DFT results

a learned potential, on a structure that the potential relaxed and DFT didn't predicts that As₂Cd₂Hg [P4₂/nmc] has an equilibrium volume V0 from ML force field relaxation only (no DFT relaxation) of 25.17 Å³ per atom, an energy of formation ΔEf from a machine-learned interatomic potential at the geometry optimized with that potential rather than DFT of -0.001 eV/atom and a ΔE_MLIP vs. competing phases (MLIP-relaxed, not DFT-relaxed) of 96 meV atom⁻¹.

r2SCAN meta-GGA gives LaO₄Pd₂ [I4₁/a] a mass per unit volume of 7.61 g cm⁻³, an energy above the lowest-energy combination of other phases of -33 meV atom⁻¹, a crystal binding energy relative to isolated atoms of 5.11 eV/atom and a DOS(EF) of 0.54 per eV per atom.

r2SCAN+rVV10 predicts that chalcopyrite As₂BeSi has an elastic shear modulus of 64 GPa and a modulus of elasticity of 154 GPa.

r2SCAN meta-GGA predicts that rutile-type PdF2 [P42/mnm] has a bulk modulus of 100 GPa.

r2SCAN meta-GGA gives CoHfN₃Y [R3m] a mass per unit volume of 8.14 g cm⁻³, an energy above the lowest-energy combination of other phases of 88 meV atom⁻¹ and a crystal binding energy relative to isolated atoms of 6.24 eV/atom.

r2SCAN+U gives the CrMoO₃ (11-22) surface [P-3] a surface energy of 1.92 J/m2.

HSE06 hybrid DFT gives BaMg₂O₃ [Immm] a calculated band gap Eg of 4.71 eV.

r2SCAN meta-GGA gives CrPtRh₂ [P4/mmm] a mass per unit volume of 13.44 g cm⁻³, an energy above the lowest-energy combination of other phases of 1 meV atom⁻¹, a crystal binding energy relative to isolated atoms of 5.25 eV/atom and a DOS(EF) of 1.00 per eV per atom.

r2SCAN meta-GGA predicts that Be₅CN₂ [R-3m] has a mass per unit volume of 2.35 g cm⁻³, an energy above the lowest-energy combination of other phases of 119 meV atom⁻¹ and a crystal binding energy relative to isolated atoms of 5.27 eV/atom.

r2SCAN meta-GGA predicts that the Pd₆SbV (100) surface [Fm-3m] has a surface energy of 1.58 J/m2.

r2SCAN meta-GGA predicts that InO₄Ru [P2₁2₁2] has an average volume per atom of 11.6 Å³ per atom.

r2SCAN meta-GGA gives pyrite-type MgTe₂ a formation energy from the elements of -0.71 eV/atom.

r2SCAN meta-GGA gives FeHf₂N₅Zr [P6₃/mmc] an average volume per atom of 12.2 Å³ per atom.

r2SCAN meta-GGA predicts that Sc2CoP [Amm2] has a calculated band gap Eg of 0.00 eV.

r2SCAN meta-GGA predicts that the AlC₂Tc (10-10) surface [P6₃/mmc] has a work function φ of 4.23 eV.

r2SCAN meta-GGA gives the MnPd₂ (110) surface [P4/mmm] a work function φ of 4.53 eV.

r2SCAN+rVV10 predicts that ordered Sb₂Te₁.₅Se₁.₅ [Cm] has a mass per unit volume of 6.11 g cm⁻³, an energy above the lowest-energy combination of other phases of 3 meV atom⁻¹ and a crystal binding energy relative to isolated atoms of 2.89 eV/atom.

r2SCAN meta-GGA predicts that CInTi [P4/nmm] has an average volume per atom of 15.4 Å³ per atom.

HSE06 hybrid DFT gives FeK₃Mo₂O₉ [Cmcm] a calculated smallest direct gap of 3.24 eV.

r2SCAN meta-GGA predicts that Co₃In [Pm-3m] has a mass per unit volume of 9.06 g cm⁻³, an energy above the lowest-energy combination of other phases of 211 meV atom⁻¹, a crystal binding energy relative to isolated atoms of 3.94 eV/atom and a DOS(EF) of 0.41 per eV per atom.

r2SCAN meta-GGA gives Ga₂Li₄Mn₃Te₉ [C2] a formation energy from the elements of -0.66 eV/atom.

r2SCAN+rVV10 predicts that the (110) surface of KTlBr4 [Pnma] has a surface energy of 0.17 J/m2.

r2SCAN+rVV10 gives As₂PoSnZn₂ [P3m1] a mass per unit volume of 6.26 g cm⁻³, an energy above the lowest-energy combination of other phases of 50 meV atom⁻¹, a crystal binding energy relative to isolated atoms of 2.77 eV/atom and a DOS(EF) of 0.06 per eV per atom.

r2SCAN+U predicts that CoMnO₄Zn₂ [P3m1] has a mass per unit volume of 5.25 g cm⁻³ and an energy above the lowest-energy combination of other phases of 15 meV atom⁻¹.

r2SCAN+U predicts that Cu₂O₄Zn [I4₁/a] has a total magnetic moment per atom of 0.00 μ_B/atom.

r2SCAN+U gives Lu2NiO4 [P21/c] a calculated band gap Eg of 3.90 eV.

r2SCAN meta-GGA predicts that GeNi₅Ti [Amm2] has a mass per unit volume of 8.62 g cm⁻³, an energy above the lowest-energy combination of other phases of 29 meV atom⁻¹, a crystal binding energy relative to isolated atoms of 4.91 eV/atom and a DOS(EF) of 0.37 per eV per atom.

r2SCAN0 predicts that BeF₄LiO₂P [Fdd2] has a calculated band gap Eg of 9.39 eV.

r2SCAN meta-GGA predicts that AlCdF₇Sr [Pbca] has an average volume per atom of 12.5 Å³ per atom.

r2SCAN meta-GGA predicts that HgF2 [P42/mnm] has a ΔE (fluorite minus this phase) of -50 meV atom⁻¹.

the filling of voids (a learned potential's choice of filling) predicts that Te₂V [P-3m1] (element: Fe) has a moles of Fe atoms taken up per mole of host formula units of 2.

PBEsol+DMFT at 600 K with a fixed double counting predicts that Co₄GaNi₈Zn₃ [Pm-3m] (double counting: fixed, kelvin: 600) has a magnetic-ion contribution to the states at the poorer edge of the DMFT gap (0 if there is no gap or a wide band sets it) of 0.00 % and a mean persistent Co moment (DMFT) of 1.70 Bohr magnetons.